1. Mg2SnSiN4 in I-4, -1.5% biaxial strain in the (100) plane: DFT-LDA (remark: doubtful) directionally averaged hole effective mass (harmonic mean) 0.999 m0
2. SrLiSn in P63/mmc, +1.5% biaxial strain in the (0001) plane: GGA-PBEsol (0001) out-of-plane strain -0.786 %